Simulation summary

Compound  Space group  System  Theory  Remark  Calculated band gap [eV]
In₄AuTi₅  P4/mmm, No. 123  -  r2SCAN+SOC  -  0.00
RhCu8  I4/mmm  (110) surface, 10.7 Å film  r2SCAN  -  0.00
Cu₄Ru₂La₃  C2/m, No. 12  (010) slab, slab thickness = 8.4 Å  HSE06  -  0.00
CuMn₄O₈  C2/m, No. 12  (100) slab, slab thickness = 3.8 Å  PBEsol  -  0.00
InGaRu₄Sc₂  P4/mmm, No. 123  -  PBEsol  -  0.00
WTi₂ZrN₂  Amm2, No. 38  -  PBEsol+DMFT  -  0.00
RhNiCo₂W₂  C2, No. 5  -  PBEsol  -  0.00
InAg₂BSe₄  I4̄, No. 82  -  PBEsol+D3(BJ)  -  0.41
Zr3Pd4P2As2  I-42m  -  HSE12  -  0.86
WZnO₄  P2₁/c, No. 14  (010) slab, slab thickness = 7.0 Å  r2SCAN+SOC  doubtful: the cells may differ in a second way, such as a distortion that only some of them made, so their differences needn't come from the stated change  2.38
Cs2PdTe2  Immm  (010) surface, 16.4 Å film  HSEsol+SOC  -  0.92
Rh7Co2  P-31m  (10-10) surface, 7.9 Å film  PBEsol  not the ground state  0.00
SbAs₂Se₆  C2/c, No. 15  (110) slab, slab thickness = 15.8 Å  HSE06  -  0.00
Ag₃Au₂Y₃  P6̄2m, No. 189  (101̄0) slab, slab thickness = 12.8 Å  PBEsol  -  0.00
GaIn₄AsSb₄  Imm2, No. 44  -  r2SCAN  -  0.00
AlCu₂Ba  R3̄m, No. 166  (101̄0) slab, slab thickness = 3.7 Å  HSEsol  -  0.00
Tl2In2ZrTe4  P-1  -  SCAN0  -  1.22
Hg₃Zn₃Cd₂S₂Te₆  C2, No. 5  -  WC  doubtful: the gap is so narrow that the bands may be crossed or inverted  0.11
LaZrCu  Cmcm  -  HSE06  -  0.00
TiZr₃Se₂Te₆  P2/m, No. 10  -  r2SCAN+D3(BJ)  -  0.00
Ga₂FeY₈  C2/m, No. 12  (110) slab, slab thickness = 9.5 Å  r2SCAN  -  0.00
OsBa₂H₆  Fm3̄m, No. 225  -  HSE06  -  3.14
GaCoRhFe  F4̄3m, No. 216  -  LDA  -  0.00
Ni₂TiZrGe₂  R3m, No. 160  (112̄0) slab, slab thickness = 6.0 Å  HSE06  -  0.00